First-principles data

Pt9Sn2Sb (P4/mmm), neutral Sn interstitial, 24-atom cell | r2SCAN meta-GGA | maximum change in position of a host atom 1.174 Å
orthorhombic Ba-Pd-Sn-Bi compound Ba2Pd4Sn3Bi (C222), lead incorporated on the tin sublattice (Pb_Sn) (5-fold site), 1 in 9 | AM05 (remark: doubtful: it includes the strain energy of another functional's geometry) | substitutional energy 0.60 eV
yavapaiite-type SrGeP2O8 (C2/m), tin incorporated on the phosphorus sublattice (Sn_P), 1 in 8 | r²SCAN+D3(BJ)-ATM | total spin magnetic moment of the cell 1 Bohr magnetons | maximum site-projected spin moment 0.706 Bohr magnetons
(1 0 0)-oriented monoclinic V-Co compound V3Co7 surface (C2/m), 12.4 Å film | r²SCAN+rVV10 (remark: doubtful) | work function φ 4.04 eV
monoclinic BaIrPtS4O2 (C2) | DFT-LDA | N(E) within ~0.4 eV of E_F 0.682 states/eV per atom
tetragonal Ti8N4O (P-4m2), chlorine incorporated on the nitrogen sublattice (Cl_N) (site 2 of 3), 1 in 8 | HSE06 hybrid DFT | N(E) within ~0.4 eV of E_F 0.439 states/eV per atom
monoclinic barium silver fluoride (BaAgF6) (C2/m) | r²SCAN+D3(BJ) | formation energy -2.24 eV/atom
HCoO2 (R-3m), (10-10) surface, 4.9 Å film | r2SCAN meta-GGA | film thickness (nucleus to nucleus) 5.498 Å | min. internuclear distance 0.977 Å
monoclinic thallium hafnium selenide (Tl2HfSe3) (P2_1/m), (0 1 0) slab, 4.0 Å film | r2SCAN meta-GGA | E_vac − E_CBM 3.44 eV
hexagonal strontium gold arsenide (SrAuAs) (P6_3/mmc), (11-20) slab, 11.1 Å film | r2SCAN meta-GGA | mean NN distance 2.750 Å | film thickness (nucleus to nucleus) 9.325 Å | min. internuclear distance 2.495 Å
monoclinic calcium yttrium selenide (CaY5Se6) (C2/m) | r2SCAN meta-GGA | formation energy -2.07 eV/atom
wurtzite GaAs (P6_3mc) | r2SCAN meta-GGA | calculated largest eigenvalue gap in the neighborhood of the Fermi level 0.972 eV | calculated ε(lowest unoccupied) − ε(highest occupied) 0.972 eV [measured: GaAs (cubic, F-43m): band gap 1.42 eV (direct)]
orthorhombic vanadium aluminum fluoride (VAlF5) (Immm), (0 0 1) slab, 7.6 Å film | HSE06 hybrid DFT | mean NN distance 1.814 Å | film thickness (nucleus to nucleus) 7.315 Å | min. internuclear distance 1.671 Å
cubic Sc-Cu compound ScCu5 (F-43m) | r2SCAN meta-GGA | a 6.814 Å
rhombohedral CsICl6 (R-3m), selenium incorporated on the chlorine sublattice (Se_Cl), 1 in 24 | DD-RSH-CAM (remark: doubtful) | calculated largest eigenvalue gap in the neighborhood of the Fermi level 2.451 eV
hexagonal GdInO3, gallium incorporated on the indium sublattice (Ga_In), 1 in 6 | r2SCAN meta-GGA | substitutional energy -0.55 eV
ordered Mg0.5Hg0.5I, thin (11-20)-oriented layer, about 8 Å thick (on the ordered crystal's own axes) | DFT-LDA | IP 5.16 eV
MgSiO3 ilmenite, rhodium incorporated on the magnesium sublattice (Rh_Mg), 1 in 14 | BLYP | total spin magnetic moment of the cell 1 Bohr magnetons
Sc-Pd-In compound ScPdIn2, thin (001)-oriented layer, about 11 Å thick (on the ordered crystal's own axes) | r2SCAN meta-GGA | calculated E_g 0.00 eV
Ti5Si3 (P63/mcm), Pt substituting for Si, 1 in 12 | r2SCAN meta-GGA | substitutional energy 0.46 eV
Ba-Ca-Zn compound Ba4CaZn, thin (101)-oriented layer, about 8 Å thick (on the ordered crystal's own axes), with Sr for the outermost Ba | DFT (PBEsol) | work function φ 2.49 eV
La2Au3AgSi4 (P-4m2) | r2SCAN meta-GGA | a 4.407 Å | lattice constant c 10.19 Å
(0 0 1)-oriented monoclinic Fe-Ni compound Fe3Ni8 surface (C2/m), 8.6 Å film | DFT (PBEsol) | magnetization M 1.27 μB/atom
monoclinic ThSe2Cl2 (C2/m) | rVV10 | CBM effective mass 0.37 m₀